Computed values

fcc silver, +0.75% equibiaxial strain in (110)
functional: EAM (force field)
energy relative to the unstrained cell: 1.048 meV/atom
mean in-plane stress, positive in tension: 1.299 GPa

CsKZrF6 (space group #149), -4.5% equibiaxial strain in (10-10)
functional: DFT (r2SCAN)
energy relative to the unstrained cell: 5.520 meV/atom
mean in-plane stress, positive in tension: -0.867 GPa

GaBP2 (space group P-4m2), -1% uniaxial strain along [001]
functional: WC
energy relative to the unstrained cell: 0.931 meV/atom
uniaxial stress, positive in tension: -1.848 GPa

PbTi2SnO6 (space group #38), (001) in-plane biaxial strain of +3.6%, no out-of-plane cell relaxation
functional: mBEEF
energy relative to the unstrained cell: 24.95 meV/atom
mean in-plane stress, positive in tension: 7.878 GPa

AuAgCl6 (space group #149), [0001]–[1-100] shear strain: +3.38%
functional: DFT (PBEsol)
energy relative to the unstrained cell: 0.781 meV/atom
shear stress: 0.319 GPa

Cs2HgClBr3 (space group #71), +0.5% equibiaxial strain in (100)
functional: DFT (r2SCAN)
energy relative to the unstrained cell: 0.189 meV/atom
mean in-plane stress, positive in tension: 0.153 GPa

Sr2IrH5 (space group #107), +3.6% [001] uniaxial strain
functional: PBEsol+D3(BJ)
energy relative to the unstrained cell: 4.471 meV/atom
uniaxial stress, positive in tension: 3.110 GPa

ScInBiO2 (space group #107), -2.4% equibiaxial strain in (001)
functional: MACE-MPA-0 (machine-learned potential)
energy relative to the unstrained cell: 9.579 meV/atom
mean in-plane stress, positive in tension: -3.544 GPa

Li3NbO4 (space group I4/mmm), +0.75% biaxial strain in the (110) plane
functional: TM
energy relative to the unstrained cell: 0.596 meV/atom
mean in-plane stress, positive in tension: 1.971 GPa

SrMg2N2 (space group #164), under uniaxial strain of +1.5% in the [1-100] direction, other dimensions fixed
functional: DFT (PBEsol)
energy relative to the unstrained cell: 1.699 meV/atom
uniaxial stress, positive in tension: 2.840 GPa

Cd2Zn2S3Te (space group #160), -3% equibiaxial strain in (0001)
functional: DFT (LDA)
energy relative to the unstrained cell: 15.04 meV/atom
mean in-plane stress, positive in tension: -3.561 GPa

CuAgAl2C2O2Cl8 (space group #1), -1.5% [010] uniaxial strain
functional: r²SCAN+D3(BJ)
energy relative to the unstrained cell: 0.529 meV/atom
uniaxial stress, positive in tension: -0.484 GPa

CaMg5Se6 (space group #12), (100) in-plane biaxial strain of +1%, no out-of-plane cell relaxation
functional: SevenNet-l3i5+D3(BJ) (machine-learned potential)
energy relative to the unstrained cell: 1.931 meV/atom
mean in-plane stress, positive in tension: 1.443 GPa

zinc blende ZnSe (space group #216), +4.5% [110] uniaxial strain
functional: r²SCAN+D3(BJ)
energy relative to the unstrained cell: 10.48 meV/atom
uniaxial stress, positive in tension: 3.453 GPa

AcHgO6I (space group P312), -3% biaxial strain in the (0001) plane
functional: MACE-MPA-0 (machine-learned potential)
energy relative to the unstrained cell: 16.98 meV/atom
mean in-plane stress, positive in tension: -5.709 GPa

Ge5SSeTe3 (space group #8), +1% equibiaxial strain in (001)
functional: DFT (LDA)
energy relative to the unstrained cell: 1.178 meV/atom
mean in-plane stress, positive in tension: 0.781 GPa